Q: What does r²SCAN+D3(BJ) give for a neutral Sn vacancy in ZrSn2O6 [P-31m] (27-atom cell, from the pure elements)?
A: The formation energy E_f is 12.01 eV.

Task: estimate the r²SCAN result for Y substituting for Sc (next to 2 Cu and 10 Ga) in Sc3Cu2Ga9 [C2/m] (1 in 6).
Answer: N(E) within ~0.4 eV of EF 0.324 states/eV per atom

Q: What does optB88-vdW give for Au substituting for Rh in VRh3 [Pm-3m] (1 in 24) (remark: doubtful: it includes the strain energy of another functional's geometry)?
A: The ΔE_sub is 0.82 eV.

Q: What does HSE give for the (11-20) face of ordered Cd0.25Zn0.75Se0.5Te0.5 [R3m, #160] (6.3 Å film)?
A: The E_vac − E_VBM is 5.99 eV.

Task: estimate the rMS-RPBEl result for a neutral Mo vacancy (14-fold site) in Mo4Nb3W [P4/mmm, #123] (32-atom cell).
Answer: N(E) within ~0.4 eV of EF 0.695 states/eV per atom

Task: estimate the r²SCAN result for Cd3SbBr3 [Pm-3m].
Answer: average volume per atom 28.5 Å^3/atom

Q: What does GGA-PBEsol give for the (101) face of MgN2Ta [I41/amd, #141] (7.7 Å film)?
A: The surface energy is 2.41 J/m2.

Q: What does MS-PBEl give for a neutral K vacancy in AuKRbSb [P21/m, #11] (32-atom cell, from the pure elements) (remark: doubtful: it includes the strain energy of another functional's geometry)?
A: The formation energy E_f is 1.30 eV.

Task: estimate the PET-OMat-S (machine-learned potential) result for a Ga atom occupying a Ge lattice site in FeB-type zirconium monogermanide (1 in 16).
Answer: ΔE_sub 0.08 eV

Task: estimate the AM05 result for the (11-20) face of GeNi3PdSi [P3m1, #156] (4.0 Å film).
Answer: work function φ 4.62 eV

Task: estimate the r²SCAN+SOC result for a neutral Cu antisite on the Al site (10-fold site) in Al8Cu4Yb [Immm, #71] (26-atom cell, from the pure elements) (remark: doubtful: it includes the strain energy of another functional's geometry).
Answer: formation energy E_f -0.38 eV

Task: estimate the rev-vdW-DF2 result for a W atom occupying a Ta lattice site in Co3CuNbTa [Amm2, #38] (1 in 6).
Answer: N(E) within ~0.4 eV of EF 1.306 states/eV per atom

Q: What does GGA-PBEsol give for a Ni atom occupying a Fe lattice site in AlCrFeHf [F-43m, #216] (1 in 8)?
A: The ΔE_sub is 0.27 eV.

Q: What does GGA-PBEsol give for the (10-10) surface of MgSc3In2 [P-3m1] (4.3 Å film)?
A: The work function φ is 3.65 eV.

Task: estimate the r²SCAN result for a neutral I vacancy (site 2 of 2) in I6RbScTl2 [R3, #146] (30-atom cell).
Answer: net magnetic moment of the simulation cell (spin only) 1 μB and highest spin moment of any atom 0.492 μB

Q: What does rSCAN give for Sn substituting for Ga (site 1 of 2) in Ga2PbBr6 [R3] (1 in 8)?
A: The net magnetic moment of the simulation cell (spin only) is 1 μB and the highest spin moment of any atom is 0.334 μB.